Computed values

At the r2SCAN level, the (0001) Au$_6$Ni$_{11}$Si surface in P-3 (slab: large) shows an E$_{ad}$ of O using r²SCAN of 2.67 eV, an adsorption energy of OOH calculated with the r²SCAN functional of 4.43 eV and a r2SCAN adsorption energy of O relative to that of OOH of -1.76 eV.